{"compound": "SbSnPS6", "space_group": "R3, no. 146", "method": "LAK", "remark": "doubtful: it includes the strain energy of another functional's geometry", "formation energy from the elements [eV per atom]": -0.13}
{"compound": "BaPtBiO6", "space_group": "P312, no. 149", "method": "LAK", "remark": "doubtful: it includes the strain energy of another functional's geometry", "formation energy from the elements [eV per atom]": -1.36}